DFT results

| Formula | Symmetry | Method | Result |
|---|---|---|---|
| La₄Ir₂Pt | No. 122 | r2SCAN | wavelength of the reflectance dip 590 nm; reflectivity at the dip wavelength 39 % |
| MnOF | No. 92 | r²SCAN+U | shear modulus G 67.7 GPa; Young's modulus (Y) 179 GPa; negative ratio of transverse to axial strain 0.32; density ρ 4.62 g/cm³; bulk modulus 168 GPa; universal elastic anisotropy (AU) 1.8 |
| CaYGa₂ | No. 225 | r2SCAN | interband part of Im ε(ω) at a photon energy of 0.5 eV 19; interband part of Im ε(ω) at a photon energy of 0.75 eV 21; interband part of Im ε(ω) at a photon energy of 1 eV 15; interband part of Im ε(ω) at a photon energy of 1.25 eV 14; interband part of Im ε(ω) at a photon energy of 1.5 eV 17; interband part of Im ε(ω) at a photon energy of 2 eV 25 |
| BaPtIn₄ | No. 63 | r2SCAN | interband part of Im ε(ω) at a photon energy of 3 eV 8.7; interband part of Im ε(ω) at a photon energy of 5 eV 4.9 |
| TaCrP₄ | No. 8 | r2SCAN | electric field gradient (EFG) Vzz at tantalum nuclei 10.7 ×10²¹ V/m²; Ta quadrupolar asymmetry parameter ηQ 0.45; absolute value of the nuclear quadrupole coupling constant of tantalum 823 MHz; highest ν_NQR(Ta) 173 MHz; electric field gradient (EFG) Vzz at chromium nuclei -3.15 ×10²¹ V/m²; Cr quadrupolar asymmetry parameter ηQ 0.29 |
| RbMnZrF₇ | No. 63 | r²SCAN+U shifted to the HSE06 gap | direct absorption edge (α = 1 μm⁻¹) 6.12 eV; computed absorption onset relative to the band gap 0.10 eV; direct absorption edge (α = 10 μm⁻¹) 7.22 eV; direct-transition absorption coefficient α(589 nm) 0.00 per μm; maximum theoretical PV efficiency for a 0.5-micrometer-thick absorber (direct absorption only) 0.0 % |
| SrPt₂Al₃ | No. 12 | r2SCAN | elastic constant C11 180 GPa; elastic constant C12 76.0 GPa; elastic constant C13 70.6 GPa; elastic constant C22 180 GPa; elastic constant C23 80.4 GPa; elastic constant C33 137 GPa |
| Y₃GeS₂ | No. 164 | r2SCAN | shear modulus G 52.9 GPa; Young's modulus (Y) 130 GPa; negative ratio of transverse to axial strain 0.23; density ρ 4.89 g/cm³; bulk modulus 79.9 GPa; universal elastic anisotropy (AU) 0.52 |